r²SCAN+rVV10 on rescaled PBEsol geometries run on Cu (Fm-3m, cubic), atomic chlorine adsorbed on the (111) surface, Cl adsorbed in a threefold fcc hollow at the close-packed B step (triangular microfacet), coordinated to 2 edge and 1 terrace Cu, one adsorbate every 7.6 Å along the step, unreconstructed stepped (332) with 11.7 Å wide terraces (remark: not checked against measurements) finished: relative energy ΔE with respect to the most favorable terrace site = -0.27 eV
RPBE on rescaled PBEsol geometries run on Ru (P6_3/mmc, hexagonal), atomic fluorine adsorbed on the (0001) surface, unreconstructed vicinal (01-19) surface, close-packed B steps (triangular microfacet) alternating with A steps, mean terrace width 10.5 Å, F adsorbed in an hcp hollow site at the terrace center, bound to 3 terrace Ru atoms, one F per 8.1 Å of step length (remark: not checked against measurements) finished: relative energy ΔE with respect to the most favorable terrace site = 0.11 eV